First-principles data

Within r2SCAN on HSE06 geometries, Pd on Ga's site in zinc-blende GaAs in F-43m (charge 0, spin 3/2, about Td symmetry, nucleus: As with 4 Ga at 2.45 to 2.46 Å, 10.12 Å from the atom with the most spin, mean of 12 alike) (remark: the ground state is unsure) is found to have a quadrupole coupling constant e²qQ/h of ⁷⁵As of 1.20 MHz and a Voronoi spin population of the atom of 0.009 electrons.